Calculated properties

(001) Y5Co5Ga surface (#63), top layer YCo, then YCo and Y by r2SCAN → work function 3.15 eV
BaCaMgSbP (#36), P vacancy by r2SCAN+rVV10 with HSE06 band edges → emission bandwidth at 300 K for hole capture by a center of charge 0 0.26 eV
CoRhSi (Pnma), random alloy by r2SCAN → E_form -0.51 eV/atom
thorium nitride bromide (#129), N vacancy, optimal growth conditions for forming the defect by r2SCAN+rVV10 with HSE06 band edges (remark: further charges may be stable) → ΔHf (EF = E_VBM + Eg/2) -1.28 eV
chalcopyrite magnesium germanium diarsenide, Sb-for-Ge substitution by r2SCAN with HSE06 band edges → emission bandwidth at 300 K for hole capture by a center of charge 0 0.30 eV
Cd2GeSiAs4 (#82), neutral As vacancy, in the arsenic-rich limit by r2SCAN+rVV10 → E_f 2.39 eV
Ba2CoRuO6 (C2/m), (110) surface, ending in half a plane of Co over Ba, from the bulk band edges by r2SCAN+U → VBM depth below vacuum 3.99 eV
(100) Ba2TmNbO6 surface (#225), top layer TmNbO4, then O, from the bulk band edges by r2SCAN (remark: 4f levels left out) → VBM depth below vacuum 5.72 eV
(0001) YMgPd surface (#189), top layer Y3Pd, then Mg3Pd2 by r2SCAN → work function 3.16 eV
Ba2PdIn (R3m) by r2SCAN+rVV10 → mean atomic volume 40.6 Å³/atom
Ba3As2P4O16 (#15), native As interstitial, optimal growth conditions for forming the defect by r2SCAN with HSE06 band edges (remark: further charges may be stable) → formation energy at the VBM for charge state -3 14.19 eV
(100) barium nickel tetrafluoride surface (#36), top layer a half-occupied layer of BaNiF4, then BaNiF4 by r2SCAN+U → specific surface energy 0.64 J/m²